## Fe₄CoSb₄ (I4/m, #87)
DFT (r2SCAN) results
total magnetic moment per atom: 1.23 μB per atom

## YIn₆ (P4/nbm, #125), (100) face, t_film = 9.8 Å
HISS results
remark: doubtful: it includes the strain energy of another functional's geometry
E_surf: 0.76 J/m2

## Ca₂LaRuO₆ (R-3, #148), Ir_Ru center, site fraction 1/4
DFT (PBEsol) results
remark: doubtful: the moment doesn't fit the electron count, so bands are partly filled on this k-mesh
calculated largest E_g near the Fermi energy: 0.356 eV
calculated electronic gap between occupied and empty levels: 0.000 eV

## Co₂AlSi (Fm-3m, #225)
PET-OMat-S (machine-learned potential) results
atomic volume: 11.1 Å³ per atom